DFT results

Li2SnTeO6 (Pnn2) by r²SCAN shifted to the HSE06 gap => long-wavelength refractive index 1.84, electronic part of the relative permittivity (ε$_{el}$) 3.39, index of refraction at 589 nm 1.87, Δn (long-wavelength limit) 0.075, birefringence at 589 nm 0.078, Abbe number (ν$_d$) 42
Al$_4$Au$_3$Sr (P4/mmm) by DFT-r2SCAN => average volume per atom 20.1 Å3/atom
Co$_4$Fe$_3$V$_2$ (C2/m) by DFT-r2SCAN => average volume per atom 11.7 Å3/atom
Ba8BiP4 (C2/m) by r²SCAN+rVV10 => avg. Bader charge (Ba) 1.21 e, avg. Bader charge (Bi) -2.04 e, avg. Bader charge (P) -1.92 e
PrSc3S6 (P21/m) by r²SCAN shifted to the HSE06 gap => 589 nm refractive index along an indicatrix axis inclined at 25° to a 2.95, index of refraction for b-polarized light (589 nm) 3.04, n at 589 nm along the indicatrix axis 44° from the crystallographic c axis 3.06
Au$_4$PdZn$_3$ (I4/mmm) by DFT-r2SCAN => ρλ along the worst axis 16.1 ×10⁻¹⁶ Ω m²
NbZn$_6$Zr$_2$ (P6/mmm) by DFT-r2SCAN => unsigned quadrupole coupling constant (QCC) of Nb 115 MHz, highest NQR transition frequency for Nb 19.1 MHz, V$_{zz}$(Zn) 4.90 ×10²¹ V/m², Zn-site field-gradient asymmetry parameter 0.10, unsigned quadrupole coupling constant (QCC) of Zn 14.4 MHz, highest NQR transition frequency for Zn 4.33 MHz
Ba$_2$O$_6$RhTa (Fm-3m) by DFT-HSE06 => calculated VBM–CBM gap 3.05 eV
Na$_8$O$_{18}$Si$_6$Sn (R-3m) by DFT-r2SCAN => energy separation ΔE to the next valence band 0.00 eV
Pb$_3$Se$_4$Sr (I4/mmm) by r²SCAN+rVV10 => electron effective mass in the ab plane 0.13 m0, conduction-band effective mass along c 0.57 m0
CaPdTe (P63/mmc) by DFT-r2SCAN => nearest-neighbour bond length d(Pd–Te) 2.64 Å, nearest-neighbour bond length d(Ca–Pd) 3.31 Å
Bi$_2$CuScSe$_5$ (Cmc2$_1$) by r²SCAN+rVV10 => effective mass of electrons along the crystallographic a axis 0.19 m0, effective mass of electrons along the crystallographic b axis 0.28 m0, conduction-band effective mass along c 0.41 m0
GaMg$_{14}$Sn (Amm2) by DFT-r2SCAN => bare intraband plasma frequency ħω_p 5.58 eV, minimum Drude plasma frequency over polarization directions 5.15 eV, lowest plasmon excitation energy 11.53 eV, localised surface plasmon Q factor (−ε$_1$/ε$_2$) for 633 nm light 2.2, fraction of incident sunlight absorbed by an opaque specimen 12 %, T$_{vis}$ of a 10 nm film 20 %
O$_6$ScSnSr$_2$ (Fm-3m) by DFT-r2SCAN => nearest-neighbour bond length d(Sn–O) 2.03 Å, nearest-neighbour bond length d(Sc–O) 2.06 Å, nearest-neighbour bond length d(Sr–O) 2.89 Å
CrIrRhW (Pmmm) by DFT-r2SCAN => modulus of the Cr atomic spin moment with SO coupling 2.03 Bohr magnetons
AgHfIn (Cmcm) by DFT-r2SCAN => imaginary part of the dielectric constant due to interband transitions at 0.5 eV 33, imaginary part of the dielectric constant due to interband transitions at 0.75 eV 36, imaginary part of the dielectric constant due to interband transitions at 1 eV 28, imaginary part of the dielectric constant due to interband transitions at 1.25 eV 27, imaginary part of the dielectric constant due to interband transitions at 1.5 eV 24, imaginary part of the dielectric constant due to interband transitions at 2 eV 24
Sc2Te3 (R-3c) by r²SCAN+rVV10 => shear elastic modulus 26.8 GPa, Young's modulus E 68.9 GPa, Poisson ratio 0.29, calculated density 5.22 g/cm3, hydrostatic bulk modulus 53.7 GPa, A$_U$ 0.39; vs experimental value: Sc2Te3 (phase not stated): density 5.29 g/cm³
Ni7Cu (Fm-3m) by DFT-r2SCAN => nickel 3d occupation number per atom 8.8, band center ε_3d − E$_F$ of occupied Ni states -2.20 eV, copper 3d occupation number per atom 9.7, band center ε_3d − E$_F$ of occupied Cu states -3.06 eV
PdF2 (P21/c) by DFT-HSE06 => calculated VBM–CBM gap 2.70 eV
C$_{21}$H$_{25}$NO$_6$ (P1) by r²SCAN+rVV10 => average volume per atom 9.0 Å3/atom
B$_4$N$_3$Ni$_4$Y$_3$ (I4/mmm) by DFT-r2SCAN => bulk modulus K 199 GPa
La2ZnInSe5 (Cmc21) by DFT-HSE06 => calculated fundamental gap including spin–orbit effects 0.00 eV
Mg$_5$Sc$_3$ (Cmmm) by DFT-r2SCAN => average volume per atom 23.0 Å3/atom
CoIO$_2$Sb (P2$_1$/m) by r²SCAN+U+rVV10 => m$_h$* (∥ b) 0.53 m0, hole effective mass at 16° from the c axis 2.1 m0, effective hole mass along a direction tilted 16° from the normal to the b–c plane 4.4 m0
CdCe$_2$Pt$_2$ (P4/mbm) by DFT-r2SCAN => average volume per atom 23.6 Å3/atom
Sr2NiCmO6 (Fm-3m) by r²SCAN+U => nickel 3d occupation number per atom 8.1, VBM-referenced center of mass of the occupied Ni 3d partial DOS -2.95 eV, occupation number n_6d per Cm atom 1.7, mean energy of filled Cm 6d states referenced to the top of the valence band -3.33 eV, occupation number n_5f per Cm atom 6.8, mean energy of filled Cm 5f states referenced to the top of the valence band -2.04 eV
C$_{10}$H$_{14}$N$_4$O$_2$ (Cc) by r²SCAN+rVV10 => formation energy per atom -0.15 eV atom⁻¹
Pd$_2$RhTe$_4$ (C2/m) by DFT-r2SCAN => reflectance (λ = 450 nm) 55 %, reflectance (λ = 550 nm) 59 %, reflectance (λ = 633 nm) 60 %, reflectance (λ = 650 nm) 61 %
Ag$_2$CoY$_5$ (Pbam) by DFT-r2SCAN => bare intraband plasma frequency ħω_p 2.10 eV, minimum Drude plasma frequency over polarization directions 1.52 eV, lowest plasmon excitation energy 11.97 eV, localised surface plasmon Q factor (−ε$_1$/ε$_2$) for 633 nm light 0.24, fraction of incident sunlight absorbed by an opaque specimen 41 %, T$_{vis}$ of a 10 nm film 30 %
S$_3$ScSr$_2$ (P-3m1) by DFT-r2SCAN => nearest-neighbour bond length d(Sc–S) 2.71 Å, nearest-neighbour bond length d(Sr–S) 2.94 Å
Br$_6$K$_2$Rb$_3$Sr (C2/m) by r²SCAN+rVV10 => nearest-neighbour bond length d(Sr–Br) 3.10 Å, nearest-neighbour bond length d(K–Br) 3.33 Å, nearest-neighbour bond length d(Rb–Br) 3.48 Å
B$_2$EuHfO$_6$ (R-3) by DFT-HSE06 => calculated VBM–CBM gap 3.34 eV